CaMg2NP (P4/mmm) was studied in mTASK, where its absorption edge at α = 10 μm⁻¹ equals 2.843 eV, its R at 589 nm equals 21.88 %, its refractive index at a wavelength of 589 nm equals 2.748, its k (589 nm) equals 0.153, its refractive index at a wavelength of 193 nm equals 2.122 and its k (193 nm) equals 1.879.

Within DFT-PBEsol, Sn2SrS3 (I4/mmm) (remark: doubtful: the k-mesh, or the interpolation on it, may be too coarse) is found to have an absorption edge at α = 10 μm⁻¹ of 1.101 eV.

Within DFT-HSE06, Mg2CaNAs (P4/mmm) is found to have an absorption edge at α = 10 μm⁻¹ of 2.287 eV, a R at 589 nm of 28.35 %, a refractive index at a wavelength of 589 nm of 3.232, a k (589 nm) of 0.364, a refractive index at a wavelength of 193 nm of 1.601 and a k (193 nm) of 2.186.

GeBiO2I (I4mm) was studied in rMGGAC, where its absorption edge at α = 10 μm⁻¹ equals 3.510 eV, its R at 589 nm equals 20.54 %, its refractive index at a wavelength of 589 nm equals 2.658, its k (589 nm) equals 0.000, its refractive index at a wavelength of 193 nm equals 1.704 and its k (193 nm) equals 2.000.

MgNaCsSe2 (I-4m2) was studied in r²SCAN+rVV10, where its absorption edge at α = 10 μm⁻¹ equals 3.987 eV, its R at 589 nm equals 13.78 %, its refractive index at a wavelength of 589 nm equals 2.180, its k (589 nm) equals 0.000, its refractive index at a wavelength of 193 nm equals 1.843 and its k (193 nm) equals 1.422.

Within mBJ, NbAlMg2O6 (Fm-3m) is found to have an absorption edge at α = 10 μm⁻¹ of 4.983 eV, a R at 589 nm of 11.09 %, a refractive index at a wavelength of 589 nm of 1.998, a k (589 nm) of 0.000, a refractive index at a wavelength of 193 nm of 1.371 and a k (193 nm) of 0.991.

BiCaO2I (I4mm) (constrained to the PbBiO2I lattice) was studied in rMGGAC, where its absorption edge at α = 10 μm⁻¹ equals 3.538 eV, its R at 589 nm equals 14.72 %, its refractive index at a wavelength of 589 nm equals 2.245, its k (589 nm) equals 0.000, its refractive index at a wavelength of 193 nm equals 2.452 and its k (193 nm) equals 1.352.

Within HSEsol, ScNaRb2Cl6 (Fm-3m) is found to have an absorption edge at α = 10 μm⁻¹ of 5.799 eV, a R at 589 nm of 6.583 %, a refractive index at a wavelength of 589 nm of 1.690, a k (589 nm) of 0.000, a refractive index at a wavelength of 193 nm of 1.619 and a k (193 nm) of 0.679.

Within SCAN, Cs2TiF6 (Fm-3m) is found to have an absorption edge at α = 10 μm⁻¹ of 5.751 eV, a R at 589 nm of 5.081 %, a refractive index at a wavelength of 589 nm of 1.582, a k (589 nm) of 0.000, a refractive index at a wavelength of 193 nm of 0.603 and a k (193 nm) of 0.988.

Sn2CaS3 (I4/mmm) was studied in DFT-r2SCAN (remark: doubtful: the k-mesh, or the interpolation on it, may be too coarse), where its absorption edge at α = 10 μm⁻¹ equals 0.788 eV.

SrMg2Bi2 (I4/mmm) was studied in MN15-L, where its absorption edge at α = 10 μm⁻¹ equals 1.397 eV, its R at 589 nm equals 48.45 %, its refractive index at a wavelength of 589 nm equals 4.552, its k (589 nm) equals 2.120, its refractive index at a wavelength of 193 nm equals 0.607 and its k (193 nm) equals 1.951.

Within DFT-r2SCAN, Li2SrPbP2 (P-3m1) is found to have an absorption edge at α = 10 μm⁻¹ of 1.640 eV, a R at 589 nm of 49.55 %, a refractive index at a wavelength of 589 nm of 4.832, a k (589 nm) of 2.073, a refractive index at a wavelength of 193 nm of 1.284 and a k (193 nm) of 1.747.

Sr2LiNS (P4/mmm) was studied in DFT-HSE06, where its absorption edge at α = 10 μm⁻¹ equals 3.055 eV, its R at 589 nm equals 16.76 %, its refractive index at a wavelength of 589 nm equals 2.380, its k (589 nm) equals 0.116, its refractive index at a wavelength of 193 nm equals 1.923 and its k (193 nm) equals 1.196.

Within B1WC, PbSrLi2As2 (P-3m1) (constrained to the Li2SrPbSb2 lattice) is found to have an absorption edge at α = 10 μm⁻¹ of 1.527 eV, a R at 589 nm of 51.58 %, a refractive index at a wavelength of 589 nm of 5.388, a k (589 nm) of 1.923, a refractive index at a wavelength of 193 nm of 1.238 and a k (193 nm) of 1.692.

InRbF2Cl2 (P4/mmm) (constrained to the CsInF2Cl2 lattice) was studied in DFT-PBEsol, where its absorption edge at α = 10 μm⁻¹ equals 4.677 eV, its R at 589 nm equals 6.912 %, its refractive index at a wavelength of 589 nm equals 1.713, its k (589 nm) equals 0.000, its refractive index at a wavelength of 193 nm equals 1.756 and its k (193 nm) equals 0.256.

ZnHgMg4O6 (P-3m1) was studied in DFT-r2SCAN, where its absorption edge at α = 10 μm⁻¹ equals 2.469 eV, its R at 589 nm equals 16.94 %, its refractive index at a wavelength of 589 nm equals 2.364, its k (589 nm) equals 0.260, its refractive index at a wavelength of 193 nm equals 2.011 and its k (193 nm) equals 0.522.

Within DFT-r2SCAN, NaInF2Cl2 (P4/mmm) is found to have an absorption edge at α = 10 μm⁻¹ of 5.229 eV, a R at 589 nm of 5.350 %, a refractive index at a wavelength of 589 nm of 1.602, a k (589 nm) of 0.000, a refractive index at a wavelength of 193 nm of 1.886 and a k (193 nm) of 0.351.

Within evGW0@r²SCAN, AlSb2O4Br (P4/mmm) is found to have an absorption edge at α = 10 μm⁻¹ of 3.964 eV, a R at 589 nm of 17.24 %, a refractive index at a wavelength of 589 nm of 2.420, a k (589 nm) of 0.000, a refractive index at a wavelength of 193 nm of 2.928 and a k (193 nm) of 2.192.

Within DFT-HSE06, HfBa2S4 (I4/mmm) is found to have an absorption edge at α = 10 μm⁻¹ of 2.987 eV, a R at 589 nm of 20.34 %, a refractive index at a wavelength of 589 nm of 2.641, a k (589 nm) of 0.065, a refractive index at a wavelength of 193 nm of 2.351 and a k (193 nm) of 1.213.

Within GW (G0W0@r²SCAN), Na2CdOTe (P4/mmm) (remark: doubtful) is found to have an absorption edge at α = 10 μm⁻¹ of 2.199 eV, a R at 589 nm of 22.81 %, a refractive index at a wavelength of 589 nm of 2.751, a k (589 nm) of 0.430, a refractive index at a wavelength of 193 nm of 2.098 and a k (193 nm) of 1.715.

Rb2K2SSe (P4mm) was studied in DFT-HSE06, where its absorption edge at α = 10 μm⁻¹ equals 3.878 eV, its R at 589 nm equals 10.03 %, its refractive index at a wavelength of 589 nm equals 1.927, its k (589 nm) equals 0.000, its refractive index at a wavelength of 193 nm equals 1.584 and its k (193 nm) equals 1.008.

Ag2CaSe2 (I4/mmm) (constrained to the SrAg2Se2 lattice) was studied in HSE12s, where its absorption edge at α = 10 μm⁻¹ equals 1.983 eV, its R at 589 nm equals 33.04 %, its refractive index at a wavelength of 589 nm equals 3.582, its k (589 nm) equals 0.635, its refractive index at a wavelength of 193 nm equals 2.060 and its k (193 nm) equals 1.714.

CdI2-type tin diselenide was studied in HSE06+D3(BJ), where its absorption edge at α = 10 μm⁻¹ equals 2.100 eV, its R at 589 nm equals 33.93 %, its refractive index at a wavelength of 589 nm equals 3.725, its k (589 nm) equals 0.476, its refractive index at a wavelength of 193 nm equals 2.210 and its k (193 nm) equals 2.822. In experiments on SnSe2 (P-3m1), the refractive index is 2.88 (at 589 nm, least principal value).

IrNaRb2O6 (Fm-3m) was studied in GW (G0W0@r²SCAN), where its absorption edge at α = 10 μm⁻¹ equals 2.530 eV, its R at 589 nm equals 28.22 %, its refractive index at a wavelength of 589 nm equals 3.261, its k (589 nm) equals 0.130, its refractive index at a wavelength of 193 nm equals 1.544 and its k (193 nm) equals 0.001.

CuAlO2 (copper aluminum oxide) (R-3m) was studied in DFT-HSE06, where its absorption edge at α = 10 μm⁻¹ equals 4.367 eV, its R at 589 nm equals 11.28 %, its refractive index at a wavelength of 589 nm equals 2.011, its k (589 nm) equals 0.000, its refractive index at a wavelength of 193 nm equals 1.927 and its k (193 nm) equals 0.655.

Within GW (G0W0@HSE06), InNaRb2Cl6 (Fm-3m) is found to have an absorption edge at α = 10 μm⁻¹ of 7.398 eV, a R at 589 nm of 5.208 %, a refractive index at a wavelength of 589 nm of 1.591, a k (589 nm) of 0.000, a refractive index at a wavelength of 193 nm of 1.777 and a k (193 nm) of 0.000.

Within GW (G0W0@HSE06), NbAlMgSrO6 (F-43m) is found to have an absorption edge at α = 10 μm⁻¹ of 5.321 eV, a R at 589 nm of 11.89 %, a refractive index at a wavelength of 589 nm of 2.053, a k (589 nm) of 0.000, a refractive index at a wavelength of 193 nm of 2.227 and a k (193 nm) of 1.894.

Sc2Sr3O5Te (P4/mmm) was studied in r²SCANh, where its absorption edge at α = 10 μm⁻¹ equals 4.546 eV, its R at 589 nm equals 14.08 %, its refractive index at a wavelength of 589 nm equals 2.201, its k (589 nm) equals 0.000, its refractive index at a wavelength of 193 nm equals 2.444 and its k (193 nm) equals 1.144.

Within DFT-r2SCAN, RhAgSe2 (R-3m) is found to have an absorption edge at α = 10 μm⁻¹ of 0.721 eV, a R at 589 nm of 50.30 %, a refractive index at a wavelength of 589 nm of 3.611, a k (589 nm) of 2.793, a refractive index at a wavelength of 193 nm of 1.617 and a k (193 nm) of 1.529.

ZnOsCs2C6N6 (Fm-3m) was studied in TASK, where its absorption edge at α = 10 μm⁻¹ equals 5.364 eV, its R at 589 nm equals 8.313 %, its refractive index at a wavelength of 589 nm equals 1.810, its k (589 nm) equals 0.000, its refractive index at a wavelength of 193 nm equals 1.967 and its k (193 nm) equals 1.263.

Within r²SCAN+D4, GaSb2O4Br (P4/mmm) (constrained to the InSb2O4Br lattice) is found to have an absorption edge at α = 10 μm⁻¹ of 3.054 eV, a R at 589 nm of 21.20 %, a refractive index at a wavelength of 589 nm of 2.705, a k (589 nm) of 0.050, a refractive index at a wavelength of 193 nm of 1.546 and a k (193 nm) of 2.049.

Within DFT-PBEsol, RbYO2 (R-3m) is found to have an absorption edge at α = 10 μm⁻¹ of 4.334 eV, a R at 589 nm of 11.28 %, a refractive index at a wavelength of 589 nm of 2.002, a k (589 nm) of 0.121, a refractive index at a wavelength of 193 nm of 1.856 and a k (193 nm) of 0.869.